Within HSE12s, Pt2NiSi4 (platinum nickel silicide) (space group R-3m) is found to have a computed band gap of 0.00 eV. Within HISS, a sheet of W3Mo2S6Se4 (space group Cm) (2 layers) is found to have a computed band gap of 1.85 eV. Within r2SCAN+rVV10, PbZrO3 (space group P21/c) is found to have a computed band gap of 3.36 eV. A sheet of SiAsS (space group P-1) (2 layers) was studied in HSE06+D3, where its computed band gap equals 2.23 eV. Within DFT-PBEsol, a (11-20)-oriented intermetallic TiAgIn surface (space group P6_3/mmc) (7.0 Å film) is found to have a computed band gap of 0.00 eV. The (11-20) surface of CsMoTeO6 (space group P312) (8.0 Å film) was studied in DFT-HSE06 (remark: doubtful: the cells may differ in a second way, such as a distortion that only some of them made, so their differences needn't come from the stated change), where its computed band gap equals 0.00 eV. MgLa2Y (space group I-4m2) was studied in HISS, where its computed band gap equals 0.00 eV. intermetallic Nb3Ni2 (space group I4/mmm) was studied in DFT-HSE06, where its computed band gap equals 0.00 eV. The (110) surface of Nb4Mo3Cr (space group P4/mmm) (4.5 Å film) was studied in HSE12, where its computed band gap equals 0.00 eV. Within DFT-HSE06, IrRhZnSi (space group F-43m) is found to have a computed band gap of 0.00 eV. Within DFT-HSE06, the (0 0 1) facet of Ta2WO6 (tantalum tungsten oxide) (space group P4_2/mnm) (8.5 Å film) is found to have a computed band gap of 0.00 eV. Within r2SCAN+D3(BJ)-ATM, a (1 1 0)-oriented intermetallic Sc3Rh2Ag surface (space group P4/mmm) (9.0 Å film) is found to have a computed band gap of 0.00 eV. The (110) surface of Ir4RhAl5 (space group P4/mmm) (6.3 Å film) was studied in DFT-HSE06, where its computed band gap equals 0.00 eV. Within rVV10, intermetallic YbGa2Al2 (space group I4/mmm) (remark: 4f levels left out) is found to have a computed band gap of 0.00 eV. Within DFT (LDA), a sheet of SnZnSeTe (space group P6_3mc) (1 layer) is found to have a computed band gap of 1.42 eV. a (1 0 0)-oriented Si2CGe surface (space group C2) (17.2 Å film) was studied in DFT-HSE06, where its computed band gap equals 0.84 eV. Within DFT-r2SCAN, Ba8Zn4N4SbAs2P (space group Cm) is found to have a computed band gap of 0.85 eV. Within DFT-HSE06, a (1 0 0)-oriented YPdBC surface (space group P4/nmm) (11.1 Å film) is found to have a computed band gap of 0.00 eV. Within r2SCAN+rVV10, Bi4Te2S (space group C2/m) is found to have a computed band gap of 0.00 eV. The (1 1 0) facet of Fr2NaAlCl6 (francium sodium aluminum chloride) (space group Fm-3m) (10.9 Å film) was studied in sX-LDA, where its computed band gap equals 4.46 eV. MgZn2HgSeTe3 (space group Pm) was studied in HSEsol, where its computed band gap equals 1.45 eV. Within DFT-HSE06, the (11-20) surface of RhCo2Ni (space group P3m1) (5.1 Å film) is found to have a computed band gap of 0.00 eV. Within DFT-HSE06, a (1 1 0)-oriented ordered Mg0.5Zn0.5La surface (space group Fm-3m) (5.4 Å film) is found to have a computed band gap of 0.00 eV. a (0 1 0)-oriented CaHOF surface (space group Pmn2_1) (11.1 Å film) was studied in r2SCAN+rVV10, where its computed band gap equals 5.62 eV. a (1 0 0)-oriented intermetallic TaCu surface (space group P4/nmm) (11.1 Å film) was studied in HSE03, where its computed band gap equals 0.00 eV. Pb2GeTe3 (space group C2/m) was studied in DFT-r2SCAN, where its computed band gap equals 0.71 eV. Within DFT (LDA), intermetallic VNiGa (space group P6_3/mmc) is found to have a computed band gap of 0.00 eV. The (10-10) facet of La3RhAl3Ge2 (lanthanum rhodium aluminum germanide) (space group P-62m) (18.7 Å film) was studied in DFT-HSE06, where its computed band gap equals 0.00 eV. AcLaTl2Te3Se (space group Pm) was studied in DFT-PBEsol, where its computed band gap equals 1.02 eV. Within PBEsol+DMFT, the (1 1 0) facet of TiCo2Si (titanium cobalt silicide) (space group Fm-3m) (8.0 Å film) is found to have a computed band gap of 0.00 eV. Within HSEsol, the (1 1 0) facet of LiCaCoH6 (lithium calcium cobalt hydride) (space group F-43m) (9.4 Å film) is found to have a computed band gap of 4.19 eV. Experimentally, bulk Sr3Al2O6 (Pa-3) has a band gap of 6.3 eV. Within sX-LDA, the (1 0 1) facet of Sr3Al2O6 (strontium aluminum oxide) (space group I4/mmm) (11.0 Å film) is found to have a computed band gap of 3.53 eV.